PBEsol run on O4Sn3 (Pbam) finished: Debye characteristic temperature from elastic data = 257.1 K
SevenNet-0 (machine-learned potential) run on ordered In0.8Al0.2P0.2As0.8 (Imm2) finished: Debye characteristic temperature from elastic data = 231.1 K
HSE06 run on baddeleyite-type O2Ti finished: Debye characteristic temperature from elastic data = 722.1 K; vs experiment: O2Ti (rutile, P42/mnm): Debye temperature 784.4 K (298 K, from elastic constants, Hill average of single-crystal elastic constants, ultrasonic pulse)
PBEsol run on HfSi4Ti2W (Pmm2) finished: Debye characteristic temperature from elastic data = 412.8 K
PBEsol run on Ge2NbSi4V2 (Fmm2) finished: Debye characteristic temperature from elastic data = 628.3 K
HSEsol run on Al2BaIn2O7 (P6_3/m), at a pressure of 4.5 GPa finished: Debye characteristic temperature from elastic data = 489.7 K
PBEsol run on L10 PtV finished: Debye characteristic temperature from elastic data = 448.5 K
HSE06 run on MoN2Ta (Pmma) finished: Debye characteristic temperature from elastic data = 619.8 K
HSE06 run on Be8Ta3Ti (Fmmm) finished: Debye characteristic temperature from elastic data = 636.7 K
PBEsol run on MoGaO4 (Cmmm) finished: Debye characteristic temperature from elastic data = 650.1 K
PBEsol run on CdH2 (Pbcn) finished: Debye characteristic temperature from elastic data = 280.9 K
MACE-MPA-0 (machine-learned potential) run on In3Sc5 (P6_3/mcm) finished: Debye characteristic temperature from elastic data = 302.6 K
PBEsol run on BNaSe2 (I-42d) finished: Debye characteristic temperature from elastic data = 258.3 K
HSE06 run on CrH6La (R-3m) (remark: not the ground state) finished: Debye characteristic temperature from elastic data = 458.7 K
PBEsol run on VB4 (Immm) finished: Debye characteristic temperature from elastic data = 1282 K
PBEsol run on BaAl2Ga2O7 (P63/m), at 4.5 GPa finished: Debye characteristic temperature from elastic data = 564.1 K